DFT results

O replacing a dangling-bond N atom whose three back-bonds go to Ga, near the Si3N4/Al0.25Ga0.75N interface on the polar faces of Al0.25Ga0.75N, in the Al0.25Ga0.75N, 1.0 Å away from interface 2 with Si3N4, nitrogen face (000-1)
functional: DFT (r2SCAN)
remark: one site in one model; shallow levels aren't counted
q (E_VBM ≤ EF ≤ E_CBM, Al0.25Ga0.75N): 0.00 e